Ba2Si5N8 in Pmn21 / r2SCAN meta-GGA / shear modulus: 109 GPa / Young's modulus: 270 GPa
NaTi3W2N6 in R-3m, (0001) surface, slab: large / RPBE / adsorption energy of H by RPBE: -0.88 eV / adsorption energy of OH by RPBE: -1.45 eV / adsorption energy of H less that of OH by RPBE: 0.57 eV